DFT results

Q: What does r²SCAN molecular dynamics give for the recoil ejection of SO3 from the surface of monolayer of MoS2, then modified (S replaced by 2 O: 5.7 per nm²) (kick along the outward normal to the group SO3 as a whole with ligands that it shared with its neighbours, which has 1 S-O and 1 O-Mo bonds to the surface and whose S lies 0.71 Å below the highest atom, 1.40 nm² cell at 0 K, one trajectory after a recoil of 2.007 eV) (remark: may be off, as the trajectory didn't conserve energy well)?
A: The force pulling the SO3 fragment back toward the surface at 29.04 fs is 2.16 eV/Å, the force pulling the SO3 fragment back toward the surface at 74.04 fs is -0.02 eV/Å, the force pulling the SO3 fragment back toward the surface at 122.04 fs is 0.16 eV/Å, the force pulling the SO3 fragment back toward the surface at 179.04 fs is 0.05 eV/Å and the force pulling the SO3 fragment back toward the surface at 236.04 fs is 0.03 eV/Å.